Simulation summary

TiCu4 [Pnma] / r²SCAN / Vzz(Ti) 0.88 ×10²¹ V/m² / ηQ(Ti) 0.04 / absolute value of eQV_zz/h at the titanium nucleus 5.24 MHz / highest nuclear quadrupole resonance frequency of titanium 1.12 MHz